Computed values

Calculations on GdCuAu (Pnma, No. 62) with r2SCAN meta-GGA yield a net spin moment of 2.5 μ_B/atom.
Calculations on LaScSe3 (Cmcm) with r2SCANh yield a net spin moment of 0.0 μ_B/atom.
Calculations on FeCl3 (P63/mcm, No. 193) with r2SCAN+U+rVV10 yield a net spin moment of 0.0 μ_B/atom.
With r2SCAN+rVV10, we obtain for Rb2K2BaAs2 (Pnma, No. 62) a net spin moment of 0.0 μ_B/atom.
With DFT (PBE), we obtain for L21 ScPd2Al a net spin moment of 0.0 μ_B/atom.
With r2SCAN+rVV10, we obtain for 1T-HfSe2 a net spin moment of 0.0 μ_B/atom.
Calculations on LaTa3O6 (Immm) with r2SCAN meta-GGA yield a net spin moment of 0.0 μ_B/atom.
Calculations on 2H-BaCoO3 (P63/mmc, No. 194) with r2SCAN+U+rVV10 (remark: the magnetic order is undecided) yield a net spin moment of 0.2 μ_B/atom.
With r2SCAN+rVV10, we obtain for Tl2CdCl4 (P4/mmm, No. 123) a net spin moment of 0.0 μ_B/atom.
With DFT (PBE), we obtain for Ba2Ti3V2O9 (P4/mmm, No. 123) a net spin moment of 0.0 μ_B/atom.
With r2SCAN meta-GGA, we obtain for SrNiIrSb2 (P4/nmm, No. 129) a net spin moment of 0.0 μ_B/atom.
With HSE06 hybrid DFT, we obtain for Li2Fe3VO8 (Amm2, No. 38) a net spin moment of 0.0 μ_B/atom.
Calculations on CoPd2O4 (Imma, No. 74) with r2SCAN+U yield a net spin moment of 0.0 μ_B/atom.
With DFT (PBE), we obtain for MoO2Cl2 (C2/m) a net spin moment of 0.0 μ_B/atom.
With r2SCAN meta-GGA, we obtain for Sc2RhIr4AlB2 (P2/m, No. 10) a net spin moment of 0.0 μ_B/atom.
Calculations on Y7Fe14Co8 (Fm-3m, No. 225) with r2SCAN meta-GGA yield a net spin moment of 1.6 μ_B/atom.